DFT results

Q: What does r2SCAN give for As2Cd3Ga2SSe2 [Pmn2_1]?
A: The bulk modulus K is 60 GPa.

Q: What does r2SCAN give for MnO2Zn [Pmn2_1]?
A: The bulk modulus K is 135 GPa.

Q: What does r2SCAN give for fcc Ir [Fm-3m]?
A: The bulk modulus K is 379 GPa.
When it is measured, the bulk modulus is 341 GPa (fcc, 300 K, neon pressure medium, to 70 GPa, XRD compression).

Task: estimate the r2SCAN result for AuBCaPt2 [Pmm2].
Answer: bulk modulus K 147 GPa

Task: estimate the r2SCAN result for Ba3P6Si4 [P2_1/m].
Answer: bulk modulus K 55 GPa

Q: What does r2SCAN give for AlAs2Cs2Rh2Te2 [P-4m2]?
A: The bulk modulus K is 39 GPa.

Task: estimate the r2SCAN result for Cr9C7N2 [Amm2].
Answer: bulk modulus K 370 GPa

Q: What does r2SCAN give for MgNiO3Zn [P3m1]?
A: The bulk modulus K is 191 GPa.

Q: What does r²SCAN+U give for Cu2O4Ra [P4/mnc]?
A: The bulk modulus K is 60 GPa.

Task: estimate the r2SCAN result for GeHRuY [P4/nmm].
Answer: bulk modulus K 106 GPa

Task: estimate the r²SCAN+rVV10 result for Be9Sb2SiTe8 [Pmm2].
Answer: bulk modulus K 61 GPa

Task: estimate the r2SCAN result for behoite (beryllium dihydroxide).
Answer: bulk modulus K 60 GPa

Q: What does r²SCAN+rVV10 give for Na3Se4 [P1]?
A: The bulk modulus K is 24 GPa.

Q: What does r2SCAN give for hexagonal nickel monosulfide?
A: The bulk modulus K is 113 GPa.
In experiments on NiS (P63/mmc), the bulk modulus is 156 GPa (NiAs type, diamond-anvil powder XRD).

Q: What does r2SCAN give for CoPa3Sn3Tc2 [P-62m]?
A: The bulk modulus K is 148 GPa.

Q: What does r2SCAN give for Lu2IBr5 [R3m]?
A: The bulk modulus K is 6 GPa.

Task: estimate the r2SCAN result for GaGe5Mn6Tm [Cmm2].
Answer: bulk modulus K 67 GPa

Task: estimate the r²SCAN+D4 result for NbTe4Ti [P2/c].
Answer: bulk modulus K 28 GPa

Q: What does r²SCAN+rVV10 give for K3Mo2O7 [I4/mmm]?
A: The bulk modulus K is 115 GPa.

Q: What does r²SCAN+U give for antipovite (Cu5O10P2)?
A: The bulk modulus K is 79 GPa.

Task: estimate the PBEsol result for GaGe2Ni3 [P6/mmm].
Answer: bulk modulus K 156 GPa

Task: estimate the r2SCAN result for RaTl [Cmcm].
Answer: bulk modulus K 20 GPa

Task: estimate the r²SCAN+D4 result for AsGeSi2 [P-3m1].
Answer: bulk modulus K 47 GPa

Q: What does r²SCAN+U give for FeGeHO4 [Pm]?
A: The bulk modulus K is 178 GPa.

Task: estimate the r2SCAN result for Co2Fe3Ir3 [R-3m].
Answer: bulk modulus K 238 GPa

Q: What does r²SCAN+rVV10 give for ScGeS3 [P-31m]?
A: The bulk modulus K is 34 GPa.

Q: What does r2SCAN give for Ba2CsPd2Si15 [I-4]?
A: The bulk modulus K is 78 GPa.

Task: estimate the r2SCAN result for Nd2Ti2O7 [P21].
Answer: bulk modulus K 160 GPa

Q: What does r2SCAN give for Cu5Ge2MgO8 [C2/m]?
A: The bulk modulus K is 144 GPa.

Q: What does r²SCAN+U give for FeRh15O24 [Pc]?
A: The bulk modulus K is 259 GPa.

Q: What does r2SCAN give for AuPtSbSc2Si [R3m]?
A: The bulk modulus K is 118 GPa.

Q: What does r2SCAN give for Au3Cu3Nb2Te8 [R3m]?
A: The bulk modulus K is 32 GPa.